{"formula": "the gas-phase dissociation Ir(SiH3)(CO)2⁺ → Ir(SiH3)(CO)⁺ (rearranged) + CO", "xc": "ωB97M-V//ωB97X-D3(BJ)", "remark": "not checked against measurements; unsure, as CCSD(T) disagrees", "dissociation energy at 0 K [eV]": 1.51}
{"formula": "gaseous Pb(OH)⁻", "case": "anion of: hydroxolead", "xc": "ωB97M-V//ωB97X-D3(BJ)", "lowest-energy spin multiplicity": 3}
{"formula": "gaseous CHCl2I", "case": "name: dichloroiodomethane", "xc": "ωB97X-D3(BJ)", "Hirshfeld charge of the carbon atom [e]": -0.04, "Hirshfeld charge of the hydrogen atom [e]": 0.07, "Hirshfeld charge on each Cl atom [e]": -0.03, "Hirshfeld charge of the iodine atom [e]": 0.02}
{"formula": "CoSi2", "sg": "Fm-3m", "case": "Pt on Si's site", "xc": "optB86b-vdW on r²SCAN geometries", "remark": "not checked against measurements", "solution energy of Pt relative to bulk Pt and bulk Si [eV]": 0.94}
{"formula": "bare Cu(111)", "case": "reaction Hf(OiPr)4 → C12H27HfO4* + H* (by C-H scission; Hf(OiPr)4 = tetraisopropoxohafnium) at a full inhibitor layer of acetylacetone (enol) (bound by Hacac → C5H7O2* + ½ H2; 2.7 per nm²), 1.48 nm² cell, gas at 10 Pa", "xc": "transition-state theory on r²SCAN+rVV10", "remark": "not checked against measurements; a product has no bond to the surface, and might desorb; an unconfirmed saddle; the inhibitors move aside, over an unknown barrier; with estimated vibrations", "log10(net TOF / s⁻¹) at 150 °C, without competing reactions": -4.0, "log10(net TOF / s⁻¹) at 250 °C, without competing reactions": -4.0, "log10(net TOF / s⁻¹) at 350 °C, without competing reactions": -4.0}
{"formula": "NiCp2 adsorbed on hydroxylated anatase TiO2(001), with 4.7 terminal OH per nm²", "case": "coverage 0.78 per nm², intact", "xc": "rev-vdW-DF2//r²SCAN+rVV10", "remark": "not checked against measurements; the gap nearly closes, so it's sensitive to the cell and method; the real surface's reconstruction is left out", "adsorbate binding energy E_b (more negative = stronger binding) [eV]": -0.71}
{"formula": "gas-phase dissociative ionization e⁻ + SiPh(OMe)3 → Si(OMe)3 + Ph⁺ + 2 e⁻", "xc": "r²SCAN-D4//ωB97X-D3(BJ)", "remark": "not checked against measurements", "E_th (thermochemical, 0 K) [eV]": 12.45}
{"formula": "single H atom inserted into amorphous Ta50N32O18", "case": "in one cell, at the highest saddle of the easiest endless path, with nearby atoms Ta 1.83, Ta 1.84, Ta 1.89, O 2.10 Å away, without zero-point energy", "xc": "PBEsol on rescaled r²SCAN geometries", "remark": "not checked against measurements; for H in metallic glasses such barriers are mostly above the measured ones; a learned potential made the glass", "permeability activation energy E_Φ per atom referenced to H2(g) [eV]": 0.55, "activation barrier for diffusion [eV]": 1.09}
{"formula": "substitutional O on the Se site in freestanding 2H-MoSe2 monolayer", "xc": "DFT-HSE06", "remark": "not checked against measurements", "E_f(q = 0), O2 gas and solid Se references [eV]": -1.15}
{"formula": "gas-phase reaction ZnH(NHtBu) → ZnH(NH2) + Me2C=CH2", "xc": "ωB97M-V//PBE0-D3(BJ)", "remark": "not checked against measurements", "enthalpy of activation at 298 K (one step) [kJ mol⁻¹]": 273.3, "Gibbs activation energy of the one-step reaction at 298 K and 1 bar [kJ mol⁻¹]": 273, "Gibbs activation energy of the one-step reaction at 500 K and 1 bar [kJ mol⁻¹]": 273, "Gibbs activation energy of the one-step reaction at 700 K and 1 bar [kJ mol⁻¹]": 273}
{"formula": "bare Ru(0001) slab", "case": "H2O adsorbed on a full inhibitor layer of hexamethyldisilazane (bound by SiMe3(NHSiMe3) → Si2C6H18N* + ½ H2; 1.9 per nm²), 1.57 nm² cell", "xc": "transition-state theory on r²SCAN+rVV10", "remark": "this method missed its lab check on layers' densities and losses", "E_a(molecular desorption, 250 °C) in the Arrhenius rate law [eV]": 0.47, "log10 of the pre-exponential for desorption of the adsorbed molecule without reaction, in s⁻¹, at 250 °C": 16.8, "base-10 logarithm of the rate constant for desorption of the intact molecule in s⁻¹ at 150 °C": 11.3, "base-10 logarithm of the rate constant for desorption of the intact molecule in s⁻¹ at 250 °C": 12.3, "base-10 logarithm of the rate constant for desorption of the intact molecule in s⁻¹ at 350 °C": 13.0}
{"formula": "Y2Ni2In", "sg": "Cmmm", "case": "r2SCAN structure, axes c < a < b", "xc": "DFT-HSE06", "v_F (Fermi-surface average) [×10⁵ m/s]": 6.94}
{"formula": "silylation channel of the gas-phase Ir(CH2CHCH2)(CO)3 + Si2H6 reaction leading to Ir(SiH3)(CO)3 + SiH3CH2CHCH2", "xc": "ωB97X-D3(BJ)", "length of the first reactant's iridium–carbon bond undergoing reaction [Å]": 2.13, "Mayer bond order (MBO) of the reactive Ir–C bond in the first reactant": 1.79, "Ir Hirshfeld charge (first reactant) [e]": 0.07, "Si–Si distance of the second reactant's reacting bond [Å]": 2.33, "Mayer bond order (MBO) of the second reactant's reacting Si–Si bond": 0.95, "Hirshfeld atomic charge of Si at the reaction center in reactant 2 [e]": 0.2}
{"formula": "LiPd", "sg": "P-6m2", "xc": "RPBE + Boltzmann transport with electron-phonon scattering", "remark": "the same calculation in r2SCAN missed its lab check on Hall coefficients for a constant mean free path; so anisotropic that a polycrystal's value can lie far from the mean", "ordinary Hall coefficient for B ∥ a and ω_cτ ≪ 1 at 295 K (R_H < 0 for electrons) [×10⁻¹⁰ m³/C]": -1.88, "295 K low-field ordinary Hall coefficient (B along c, electrons negative, holes positive) [×10⁻¹⁰ m³/C]": -1.35, "orientationally averaged weak-field ordinary Hall coefficient at 295 K [×10⁻¹⁰ m³/C]": -1.70, "phonon-limited μ_H at 295 K (from directional averages) [cm² V⁻¹ s⁻¹]": 50}
{"formula": "free-standing α-Ga2O3(0001) slab (corundum, R-3c) with 10 cation layers", "case": "indexed on a 5.0 × 5.0 × 13.4 Å cell, bare", "xc": "r²SCAN+rVV10", "remark": "the same calculation in HSE06 missed its lab check; the k-mesh can miss a band edge", "ionization energy from the bulk VBM averaged over both surfaces [eV]": 7.21}
{"formula": "(2×1)-reconstructed Si0.25Ge0.75(001) surface terminated with hydrogen except at the reaction site", "case": "band of the Si-Ge stretch of GeH3 bonded to Si (mixed with the motion of the slab's own bonds; 2 modes per cell) at the reacting site after the step Ge2H6(g) → GeH3* + GeH3* (at the two atoms of one dimer (bare Si and bare Si)), 2.5 nm² cell", "xc": "rev-vdW-DF2", "remark": "the product may have lower forms", "average length of the bonds undergoing the stretching vibration [Å]": 2.388}
{"formula": "electron-impact ion-pair formation from gas-phase WOCl4 giving WOCl3⁺ and Cl⁻", "xc": "PBE0-D3(BJ)//ωB97X-D3(BJ)", "remark": "not checked against measurements", "E_th (thermochemical, 0 K) [eV]": 7.41}
{"formula": "gas-phase EI fragmentation AlH2(NH3) + e⁻ → [AlH(NH3)]⁺ + H + 2e⁻", "xc": "PBE0-D3(BJ)//ωB97X-D3(BJ)", "remark": "not checked against measurements", "E_th (thermochemical, 0 K) [eV]": 8.97}
{"formula": "Si–Si bond scission by HF2⁻ in water for the silicon model cluster Si(OH)3–SiH2OH", "case": "3 further explicit waters, etchant at 1 mol/L, associative path", "xc": "r²SCAN-D4/SMD//B3LYP-D4", "remark": "this method missed its lab check", "relative free energy of the product complex (PC) at 25 °C, with the sum of the isolated reactants set to zero [kJ mol⁻¹]": -137.5}
{"formula": "bare amorphous InGaZnO4", "case": "reaction GaMe3 → GaMe2* + Me* (dissociative adsorption), 1.16 nm² cell", "xc": "r²SCAN+rVV10", "remark": "one patch of a glass that a learned potential made", "zero-point energy correction to the adsorption energy before reaction [eV]": 0.05, "zero-point correction to the reaction energy (from the separated reactants to the product) [eV]": 0.06}
{"formula": "SiO2(101) (α-cristobalite, single SiOH: 4.9 nm⁻²)", "case": "C atom (in C4H11O2Si; bonded to 2 H and 2 C) of the adsorbed product of the step O-Si(nPr)(OMe)2* + H2O → O-Si(nPr)(OH)(OMe)* + MeOH (earlier: Si(nPr)(OMe)3 binds at O-H and loses OMe as MeOH), coverage 0.61 per nm²", "xc": "PBEsol ΔSCF on r²SCAN+rVV10 geometries", "remark": "its lab check passed, but had no case like this; the product may have lower forms", "C 1s BE (vs. E_vac of the adsorbate-free surface, one-point calibration to experiment) [eV]": 290.40}
{"formula": "reaction Ir(C2H4)2(Cp)* + O* → Ir(C2H4)2* + cyclo[CH(O)CHCHCHCH]* on Ir(111)", "xc": "harmonic transition-state theory on rev-vdW-DF2", "remark": "this method missed its lab check on barriers; only an estimate, as no saddle converged", "log10(k_f/s⁻¹) at 200 °C, per site at unit coverages": 10.2, "log10(k_f/s⁻¹) at 300 °C, per site at unit coverages": 10.6, "log10(k_f/s⁻¹) at 400 °C, per site at unit coverages": 10.8, "log₁₀(k_−1/s⁻¹), reverse step, per site with θ = 1 for each reacting adsorbate, T = 300 °C": -9.5}
{"formula": "zinc blende AlN with Y on 33.3% of the cation sites", "case": "stress-free, one quasi-random Al32Y16N48 cell", "xc": "r²SCAN+rVV10", "mean net Bader charge of Al [e]": 2.48, "mean net Bader charge of Y [e]": 1.94, "mean net Bader charge of N [e]": -2.30}
{"formula": "clean Ru(0001) compared with amorphous TiO2 with an OH density of 4.1 nm⁻²", "case": "initial uptake of bis(cyclopentadienyl)ruthenium with no inhibitor, precursor at 10 Pa", "xc": "transition-state theory on r²SCAN+rVV10 (no better than guessing on published processes)", "remark": "this method missed its lab check on sticking probabilities; first steps on ideal surfaces, not a film's selectivity; one patch of a glass that a learned potential made; this approach missed its lab check on selectivity; uptake on Ru(0001) may be too high", "log10 of the Ru(0001)/TiO2 uptake rate ratio at 150 °C": 12.3, "log10 of the Ru(0001)/TiO2 uptake rate ratio at 250 °C": 10.9, "log10 of the Ru(0001)/TiO2 uptake rate ratio at 350 °C": 9.9}